crystal, space group, system, method, remark, result
tausonite (O3SrTi), -, "Nb substitutional on Sr, atoms exchanged with reservoirs of the pure elements", rev-vdW-DF2 with HSE06 band edges, not checked against measurements, formation energy ΔEf with the Fermi level at the center of the bandgap 0.26 eV; favoured charge state with the Fermi energy at the middle of the band gap 3 e
gas-phase dissociation B(NH2)(NHtBu)2⁺ → B(NH2)(NHtBu)⁺ + NHtBu, -, -, ωB97M-V//ωB97X-D3(BJ), not checked against measurements, dissociation energy at 0 K 2.43 eV
clean Ru(0001), -, "band of the antisymmetric deformation of CH3 bonded to N (2 modes per cell) at the reacting site after the step NMe2* → NMe* + CH3* (earlier: NMe2 is adsorbed alone), 1.0 nm² supercell", r²SCAN+rVV10, such values missed their lab check in r2SCAN+rVV10; the product may have lower forms, "intensity-weighted average harmonic wavenumber 1450 cm-1; harmonic freq. (deuterated, H → D) 1044 cm-1"
amorphous ternary oxide containing indium and gallium in a mole ratio of 3 to 1, -, "In atom (with a share of the trapped electrons; neighbours O at 2.09, 2.15 and 2.32 Å; nearest metal In at 2.85 Å; 3.81 Å from the defect) at interstitial H (charge -1; as a hydroxyl; nearest metals In at 2.5 Å, In at 2.5 Å, In at 2.6 Å, In at 2.8 Å and In at 3.2 Å)", LAK on r²SCAN geometries, "such values missed their lab check, which had only other elements; a learned potential made the glass; metals trap two of the electrons, and in HSE06 such forms are almost never as stable as charge +1; includes a lasting rearrangement of the glass", indium-115 quadrupolar coupling C_Q 352 MHz; asymmetry parameter η of the electric field gradient tensor 0.15
solid C9H27B3N6 (SMILES CN(C)B1N(C)B(N(C)C)N(C)B(N(C)C)N1C), -, "molecular crystal, sp. gr. P-1, Z(primitive) = 2", r²SCAN-D4//rev-vdW-DF2, the same calculation in rev-vdW-DF2 missed its lab check on differences between like compounds; melting and decomposition are ignored, base-10 logarithm of the vapor pressure in Pa at 25 °C -0.9; base-10 logarithm of the vapor pressure in Pa at 75 °C 1.7; base-10 logarithm of the vapor pressure in Pa at 125 °C 3.7; base-10 logarithm of the vapor pressure in Pa at 175 °C 5.1; temperature giving 1 Torr saturation vapor pressure over the solid 357 K
monoclinic Ga2O3, -, "Se substitutional on O, at the O site with 3 Ga neighbors (average distance 1.91 Å), spin moment 1 μB in the +3 charge state and 0 μB in the +2 charge state", r²SCAN, "one charge is never the lowest (negative U); the host also self-traps holes; from an extrapolated curve; such barriers missed their lab check, and real ones can be far lower", "Marcus hole-capture barrier, q = +2 0.22 eV"
luzonite Ga3AlAs4, P-43m, "Ca on Ga's site, an ordered alloy", HSE, not checked against measurements, highest stable defect charge state 0.00 e; minimum stable charge state -1 e
pristine AlN(10-10), -, "C atom (in C6H14N; bonded to H, N and 2 C; one of 2 alike) of the adsorbed product of the step SiH3(NiPr2) → SiH3* + NiPr2*, coverage 1.08 × 10¹⁴ cm⁻²", r²SCAN ΔSCF on r²SCAN+rVV10 geometries, "its lab check passed, but had no case like this; the product may have lower forms", "C 1s core ionization energy (relative to the vacuum level of the surface with no adsorbate, calibrated using one experimental peak) 290.63 eV"
orthorhombic (Pca2_1) ZrO2(001) ferroelectric capacitor with W(110) electrodes at zero bias, -, "8 cation planes thick, bcc W strained to fit the film, abrupt single-domain model, polarization counted from cubic fluorite, with 1/2 F added for each outermost cation at its top interface, polarized toward the top interface", PBEsol with a finer k-mesh on r²SCAN+rVV10 geometries, not checked against measurements; includes any change in the interface's reconstruction, "energy change from the stoichiometric interface (relative to F2 at 0 K, uncorrected) -3.77 eV per F added"
polar orthorhombic (Pca21) Hf0.5Zr0.5O2 with Ba on 3.12% of the cation sites and compensating vacancies on 1.56% of the O sites, -, "ε = +2% (biaxial), (111) film, Zr16Hf15BaO63 SQS supercell, uniform P reversal, oxygen moving across the cation planes via a Pbcm structure", GGA-PBEsol, the same calculation in r2SCAN+rVV10 missed its lab check; real films switch at far lower fields, "Ec,int from the path's maximum slope, forward direction 17.2 MV/cm; theoretical intrinsic coercivity from the steepest slope of the polarization-reversal path, backward 15.7 MV/cm"
MgAl2O4 spinel, Fd-3m, Ti on Al's site, r²SCAN, the spin is unsure, "unpaired electron number in the q = +1 state 0.0; unpaired electron number in the q = 0 state 1; unpaired electron number in the q = -1 state 2; Ti site-projected magnetic moment inside the PAW augmentation sphere, defect charge 0 0.89 μ_B; Ti site-projected magnetic moment inside the PAW augmentation sphere, defect charge -1 1.62 μ_B"
wurtzite-structured Ga0.67Sc0.33N(0001) thin film with boron-terminated ZrB2(0001) top and bottom electrodes shorted together, -, "8-cation-layer monodomain film, minority cations ordered in zigzag chains, sharp interfaces, AlB2-structure ZrB2 electrodes strained to the film lattice", r²SCAN+rVV10, not checked against measurements, lowest eigenvalue of the in-plane strain tensor of the electrode matched to the film (tension positive) 4.4 %; principal strain ε_max of the electrode constrained to the film lattice (negative if compressive) 4.4 %
V_Si near the pseudomorphic Ge/Si(001) interface, -, "0.7 Å on the Si side of interface 1, site with 2 Ge and 2 Si bonded neighbours", HSE, one site in one model; one charge is only metastable; a nearby site is lower; a lower state of another sort isn't counted; this method missed its lab check, "trap energy ET − EV for the -1/-2 transition, referenced to the Si valence band 1.13 eV; trap level depth Ec − Et for the -1/-2 transition, relative to Ec of silicon -0.01 eV"
H outdiffusion at θ-CuAl2(001) (Al termination), -, "from the most stable absorbed state of H at depth 2.15–5 Å to that at depth ≤ 2.15 Å, at 1.4 atoms/nm², tunneling ignored", rev-vdW-DF2 + harmonic transition-state theory, not checked against measurements, common logarithm of the first-order rate constant (s⁻¹) at 200 °C 10.5; common logarithm of the first-order rate constant (s⁻¹) at 300 °C 10.9; common logarithm of the first-order rate constant (s⁻¹) at 400 °C 11.3
RhSi, Pnma, "interstitial Li (Li_i) diffusion, c > a > b", optB86b-vdW on r²SCAN geometries, not checked against measurements, "energy barrier for migration parallel to [010] 1.29 eV; in-plane migration barrier, (100) plane 1.43 eV; activation energy for migration in three dimensions 2.11 eV; highest saddle-point energy along the Li diffusion path relative to bulk Li 2.18 eV"
Fe at the Mo Σ3 (112) symmetric tilt GB with [1-10] tilt axis (bcc), -, "segregation site: most compressed Mo, boundary area per solute atom = 0.73 nm²", r²SCAN, this method missed its lab check, segregation energy relative to a substitutional site in bulk Mo (negative = favorable segregation) 0.07 eV
zircon-type HfO4Si, -, "Ti substitutional on Hf, charge +1, spin 1/2, about C1 symmetry, nucleus: O with 1 Si at 1.65 Å and 2 Hf at 2.17 to 2.26 Å, 2.41 Å from the atom with the most spin", HSE, -, Np↑ − Np↓ in the atom's PAW sphere 0.191 electrons
HfZrO4, Pc, "N on O's site next to Ti on Hf's site, an ordered alloy, in its lowest form at each charge", HSE, not checked against measurements, "trap level Et − Ev (3+/1+) 2.04 eV; pressure derivative of the (+3/+1) level position above the valence-band maximum -8 meV/GPa; d(EC − ET)/dp, +3/+1 level 19 meV/GPa"
wurtzite-phase AlN(0001) layer between two platinum (111) contacts held at the same potential, -, "8 cation planes thick, fcc Pt strained to fit the film, abrupt single-domain model, with 1 N added for each outermost cation at its top interface, at the bottom electrode", PBEsol on r²SCAN+rVV10 geometries, the same calculation in r2SCAN+rVV10 missed its lab check; an electrode reconstructed; includes any change in the interface's bonding, switching-induced shift of the electron injection barrier (P away from minus toward the electrode) -0.07 eV
"AbbA BaaB bilayer of GaSe-type Ga2SSe with an Se/Se interface, atomic planes S-Ga-Ga-Se-Se-Ga-Ga-S from the bottom", -, "stacking notation starts at the bottom, capitals mark anions", rev-vdW-DF2 with spin-orbit coupling, not checked against measurements, "highest valence-band energy minus the top-side vacuum energy, at 0.17 of the way from the Γ point to the K point -6.020 eV; layer 1 contribution to the VBM (layers counted from the bottom) 50 %; layer 2 contribution to the VBM (layers counted from the bottom) 50 %; Γ-point CB edge position vs. top vacuum level -4.407 eV; layer 1 character of the conduction-band minimum (bottom layer = 1) 50 %; layer 2 character of the conduction-band minimum (bottom layer = 1) 50 %"
monoclinic ZrO2, P21/c, "Cl on O's site next to Sc on Zr's site, charge -1, spin 1/2, on the O site with 3 Zr at a mean 2.09 Å, about C1 symmetry, nucleus: Zr with 7 O at 2.07 to 2.28 Å, 3.14 Å from the atom with the most spin", HSE, "hardly checked against measurements for such a metal; much of the isotropic part may be the PAW potential's error; the isotropic part is numerically unsure by about 3 MHz; the orbital term is left out, and may be large; the isotropic part lacks core polarization", isotropic hyperfine parameter a for zirconium-91 33.3 MHz
solid Ni(tmeda)(acac)2, -, "molecular crystal, space group Pc, 2 formula units per primitive cell", rev-vdW-DF2, this method missed its lab check on differences between like compounds, ZPE(gas) − ZPE(crystal) -5.7 kJ/mol
Cl incorporated interstitially just under the mixed Co–Si termination of CoSi2(110), -, "most stable subsurface site at depths of 2.15 to 4.3 Å, 1.2 Cl per nm²", r²SCAN+rVV10 on rescaled rev-vdW-DF2 geometries, "the same calculation in rev-vdW-DF2 missed its lab check on pure metals; metastable, as a structure with a displaced host atom lies over 1 eV lower", Cl absorption energy relative to gas-phase HCl − ½ H2 (negative = exothermic) 5.33 eV; energy relative to the adsorbed state Cl* 6.49 eV
Al(CH3)3 on Al/Rh-terminated RhAl(110) with 5.9 preadsorbed Cl atoms/nm², -, 1.01 nm² surface supercell, rev-vdW-DF2, "this method missed its lab check on clean surfaces; the layer rearranges into a higher form than its reference, and a lower one may exist", Ead (negative = bound) -0.91 eV; weakening of adsorption relative to the clean surface (positive if weaker) 0.56 eV
"Hf(CH2)* dissociation to Hf* + CH2* on the Si-terminated (210) surface of HfSi, axes ordered b < c < a", -, -, harmonic transition-state theory on RPBE//rev-vdW-DF2, -, "log10 of the forward rate coefficient in s⁻¹ at 200 °C 0.5; log10 of the forward rate coefficient in s⁻¹ at 300 °C 2.5; log10 of the forward rate coefficient in s⁻¹ at 400 °C 3.9; log10 of the reverse rate constant in s⁻¹ at 300 °C, per site at unit coverages 8.1"
antiparallel MgCl2/PtS2 heterobilayer with AbC AcB stacking (MgCl2 on top), -, "stacking listed bottom to top, anions in uppercase, layers strained to a common in-plane lattice constant", HSE06-D3(BJ) on r²SCAN+rVV10 geometries, not checked against measurements, electrostatic potential difference (vacuum above minus vacuum below) 143.8 mV
solid Os(cod)(C7H7F) (C7H7F has SMILES Cc1ccc(F)cc1), -, "P21/c molecular crystal, 4 f.u. per primitive unit cell, hypothetical packing using the Ru analogue as template, disorder reduced to one ordered configuration", r²SCAN-D4//rev-vdW-DF2, the same calculation in rev-vdW-DF2 missed its lab check on differences between like compounds, electronic energy change on sublimation (no vibrational terms) 104.2 kJ/mol; latent heat of sublimation at 298 K 98.8 kJ/mol; D4 dispersion contribution to the static sublimation energy 67.2 kJ/mol
"fluorinated monoclinic HfO2(-111), with 18.3 F per nm²", -, "Ta atom (bonded to 5 Cl, and to F of the surface) of intact adsorbed TaCl5, coverage 0.76 per nm²", PBEsol ΔSCF on r²SCAN+rVV10 geometries, "not checked against measurements; the surface is metastable, as it has a lower form; partly dissociated, with a bond stretched by over 18%; a bond of the surface opens; less sure for a transition metal in a compound", EB(Ta 4f7/2) − EB(Ta 4f7/2 of Ta bonded to 5 Cl in gas-phase TaCl5) 0.39 eV
CH3C(CH2)CH3 adsorbed on Hf/N-terminated HfN(100), -, -, r²SCAN+rVV10//rev-vdW-DF2, the same calculation in rev-vdW-DF2 missed its lab check on binding energies, "harmonic ΔG_ads at 200 °C, 10 Pa -0.17 eV; harmonic ΔG_ads at 300 °C, 10 Pa 0.09 eV; harmonic ΔG_ads at 400 °C, 10 Pa 0.35 eV"
amorphous ternary oxide containing indium and gallium in a mole ratio of 1 to 5, -, "Ga atom (bonded to 5 O; 3.26 Å from the defect) at interstitial H (charge -1; as H on metal; nearest metals Ga at 1.6 Å, In at 2.1 Å, Ga at 3.0 Å, Ga at 3.0 Å and Ga at 3.3 Å)", r²SCAN, such values missed their lab check; a learned potential made the glass; usually not the lowest form at this charge, ⁷¹Ga quadrupolar coupling constant C_Q -10.2 MHz; asymmetry parameter η of the electric field gradient tensor 0.86
wurtzite GaN, P63mc, "Ca on Ga's site next to Sn on Ga's site, charge +1, spin 1/2, about C1 symmetry, nucleus: N with 4 Ga at 1.92 to 1.96 Å, 2.87 Å from the atom with the most spin", r²SCAN on HSE06 geometries, in a test radical the isotropic part was over 25% off the all-electron value, ¹⁴N Fermi contact hyperfine constant 4.86 MHz; ¹⁴N dipolar HFCC A_dip (A∥ = A_iso + 2A_dip) 3.82 MHz
clean Ta(110), -, "Cl atom (bonded to 3 Ta of the surface) of reacted ClF3 (split into Cl (on Ta) and 3 × F (on Ta)), coverage 0.81 × 10¹⁴ cm⁻²", PBEsol ΔSCF on r²SCAN+rVV10 geometries, "its lab check passed, but had no case like this; other products may be lower", "Cl 2p3/2 binding energy (referenced to the Fermi level, calibrated to one measured line) 199.72 eV"